DFT results

thermal ALD of Rh on Rh(211) from [RhCl(PF3)2]2, then H2O (doses: 10 Pa for 2 s then 100 Pa for 10 s, with 5 s purges) was studied in a mean-field microkinetic model on rev-vdW-DF2 (worse than guessing on published processes) (remark: this model missed its lab check; every site acts as a step edge in the model; saturation is unsure, as dense layers rebuild the surface; no growth of Rh, with solid RhO2 favoured; that may be false, as this functional puts deposition too far uphill), where its net Rh growth per cycle (200 °C) equals 0.00 atoms/nm².